{"formula": "SrMgF4", "sg": "Cmc21", "case": "(110) surface, ending in F over Sr, from the bulk band edges", "xc": "r2SCAN", "E_vac − E_CBM [eV]": 0.1}
{"formula": "double perovskite ScCa2SbO6", "case": "(10-1)-oriented surface, outermost layer O, subsurface O and O, from the bulk band edges", "xc": "HSE06", "E_vac − E_CBM [eV]": 1.6}